Calculated properties

DFT (r2SCAN) predicts that Bi2InS4Cl (C2/m) has an average high-frequency dielectric constant of 8.343 and a static refractive index n(0) averaged over directions of 2.889.
PET-OMat-S (machine-learned potential) gives NbNiIrPt (Pmmm) a wavenumber of the lowest-lying optical phonon at the Brillouin zone centre (negative if imaginary) of 84.20 1/cm.